Experiment gives As (R-3m) a Debye temperature of 285 K (approximate value). Within DFT (LDA), As [Pm3̄m, no. 221] is found to have a Poisson's ratio (Hill average) of 0.292, a longitudinal speed of sound in a polycrystal of 4.778 km/s, a transverse speed of sound in a polycrystal of 2.589 km/s and an elastic Debye temperature of 321.3 K.
PbSi₁₁ [P3m1, no. 156] was studied in DFT-PBEsol, where its volume equals 21.3 Å³/atom.
Within DFT-r2SCAN, ordered Hf₀.₂₅Zr₀.₂₅Ti₀.₅Se₂ [C222, no. 21] (under biaxial strain of -0.75% in the (010) plane) is found to have an energy relative to the unstrained cell of 1.779 meV/atom and a mean in-plane stress, positive in tension of -1.446 GPa.
Within DFT-PBE, EuPdRuAs₂ [P4/nmm, no. 129] is found to have a largest spin moment on one atom of 6.490 μB.
When unstrained MnSi (P213) is measured, the saturation moment per atom is 0.2 μB (magnetization measurement). B20 MnSi [P213] (+3% uniaxial strain along [110], other dimensions held) was studied in DFT-PBEsol, where its net moment equals 0.49 μB/atom.
Within PET-OMat-S (machine-learned potential), TlAlPAs [P3m1, no. 156] is found to have an energy of formation of -0.13 eV/atom.
SrLa₂P₂Cl₂ [Cc, no. 9] (under biaxial strain of +1% in the (001) plane) was studied in DFT-PBEsol, where its volume equals 25.9 Å³/atom.
SnReS₄ [P2/m, no. 10] (at 6 gigapascals) was studied in r2SCAN+rVV10, where its longest distance from Sn to its first shell of neighbours equals 2.565 Å and its change in volume equals -10.11 %.
CuZn₅O₆ [P3m1, no. 156] was studied in SevenNet-l3i5 (machine-learned potential), where its energy of formation equals -1.25 eV/atom.
Within PBE+U, Gd₂Re₃Os [P6₃/mmc, no. 194] is found to have an energy of formation of -0.14 eV/atom.
rock-salt LaAs was studied in DFT-PBEsol, where its shear modulus (Hill average) equals 42.33 GPa, its Young's modulus (Hill average) equals 106.1 GPa, its elastic constant C11 equals 169.8 GPa, its elastic constant C12 equals 22.31 GPa and its elastic constant C44 equals 28.67 GPa.
soda niter (NaNO₃) (-3% equibiaxial strain in (0001), other strain components zero) was studied in PBE+D3, where its energy relative to the unstrained cell equals 6.999 meV/atom and its mean in-plane stress, positive in tension equals -3.147 GPa.